α-quartz SiO2 (P3221), F on O's site next to F on O's site, charge -1, spin 1/2, about C1 symmetry, nucleus: Si with 1 F at 1.65 Å, 2 O at 1.70 Å and 1 Si at 2.35 Å, part of the defect and with the most spin / HSE06 (remark: this charge is never the stable one; the isotropic part lacks core polarization) / ²⁹Si a_iso: -584 MHz / ²⁹Si anisotropic HFCC A_aniso (A∥ = A_iso + 2A_aniso): -41.5 MHz
Si, interstitial O next to N at a substitutional site, charge 0, spin 1/2, about C1 symmetry, nucleus: Si with 4 Si at 2.35 to 2.36 Å, 3.72 Å from the atom with the most spin / r2SCAN on HSE06 geometries (remark: the isotropic part lacks core polarization) / ²⁹Si a_iso: -35.2 MHz / ²⁹Si anisotropic HFCC A_aniso (A∥ = A_iso + 2A_aniso): -4.14 MHz
zinc-blende SiGe (F-43m, cubic), Si vacancy next to C replacing Si, an ordered alloy, charge +1, spin 1/2, about Cs symmetry, nucleus: Si with 4 Ge at 2.40 to 2.41 Å, 6.12 Å from the atom with the most spin, mean of 2 alike / HSE06 (remark: sensitive to the k-mesh; the isotropic part lacks core polarization) / ²⁹Si a_iso: -9.01 MHz / ²⁹Si anisotropic HFCC A_aniso (A∥ = A_iso + 2A_aniso): -1.76 MHz
beta-Si3N4 (P63/m, hexagonal), Au replacing Si, charge -2, spin 1/2, about C1 symmetry, nucleus: Si with 4 N at 1.65 to 1.75 Å, 3.17 Å from the atom with the most spin / PBEsol on HSE06 geometries (remark: the isotropic part lacks core polarization) / ²⁹Si a_iso: 2.62 MHz / ²⁹Si anisotropic HFCC A_aniso (A∥ = A_iso + 2A_aniso): -0.73 MHz
4H-SiC (P63mc), Ge on Si's site next to a vacancy of C, 4H polytype, charge +1, spin 1/2, on the hexagonal site of Si and the quasi-cubic site of C, about Cs symmetry, nucleus: Si with 3 C at 1.85 to 1.90 Å, with the most spin, mean of 2 alike / r2SCAN on HSE06 geometries (remark: the isotropic part lacks core polarization) / ²⁹Si a_iso: -148 MHz / ²⁹Si anisotropic HFCC A_aniso (A∥ = A_iso + 2A_aniso): -18.1 MHz
HfSiO4 (I41/amd, tetragonal), B replacing Si, charge 0, spin 1/2, about Cs symmetry, nucleus: Si with 4 O at 1.62 to 1.63 Å, 3.2 Å from the atom with the most spin / PBEsol on HSE06 geometries (remark: the isotropic part lacks core polarization) / ²⁹Si a_iso: 1.73 MHz / ²⁹Si anisotropic HFCC A_aniso (A∥ = A_iso + 2A_aniso): -0.26 MHz
Si2N2O (Cmc21), O on N's site, charge -2, spin 1/2, about C1 symmetry, nucleus: Si with 2 O at 1.66 to 1.78 Å and 2 N at 1.80 to 1.82 Å, with the most spin / DD-PBE0 on HSE06 geometries (remark: this charge is never the stable one; the isotropic part lacks core polarization) / ²⁹Si a_iso: -542 MHz / ²⁹Si anisotropic HFCC A_aniso (A∥ = A_iso + 2A_aniso): -29.3 MHz